DFT results

crystal  case  theory  remark  In 1s BE shift (initial state only) vs. mean In BE of the defect-free film [eV]  initial-state chemical shift of the In 1s XPS binding energy from the same atom's defect-free value [eV]
amorphous In2O3  In atom (bonded to 6 O; 3.59 Å from the defect) at an O vacancy holding one H (charge +1; as H on metal; the missing O was bonded to 4 In; nearest metals In at 1.9 Å, In at 2.2 Å, In at 2.2 Å, In at 2.7 Å and In at 3.4 Å)  r²SCAN  not checked against measurements; a learned potential made the glass; without the cell's charged background, about 0.2 eV higher per unit of positive charge; with the core hole its sign may differ  -0.04  0.04